Calculated properties

gaseous MgCl(NCO)⁻, doublet, anion of: chloro(isocyanato)magnesium / ωB97X-D3(BJ) / r(Mg-Cl) 2.298 angstrom / r(Mg-N) 1.981 angstrom / Cl–Mg–N valence angle 116 °
gaseous MgCl(OSiMe3)⁺, doublet, cation of: chloro(trimethylsiloxo)magnesium / ωB97X-D3(BJ) / r(Mg-Cl) 2.141 angstrom / r(Mg-O) 1.838 angstrom / Cl–Mg–O valence angle 178 °
gaseous MgClI, name: chloroiodomagnesium / ωB97X-D3(BJ) / r(Mg-Cl) 2.170 angstrom / r(Mg-I) 2.500 angstrom / Cl–Mg–I valence angle 180 °
gaseous MgCl(SMe)⁺, doublet, cation of: chloro(methanethiolato)magnesium / ωB97X-D3(BJ) / r(Mg-Cl) 2.126 angstrom / r(Mg-S) 2.456 angstrom / Cl–Mg–S valence angle 166 °